{"formula": "atomic Cu adsorbed on Al-terminated θ-CuAl2(001) precovered with 6.2 C2H5 per nm²", "case": "cell cross-section 1.46 nm^2", "xc": "rev-vdW-DF2", "remark": "the surface itself rearranges; the layer rearranges into a lower form than its reference; an adsorbed atom has sunk below the surface", "shortest bond from adsorbate Cu to surface Al [Å]": 2.37, "shortest bond from adsorbate Cu to surface Cu [Å]": 2.62}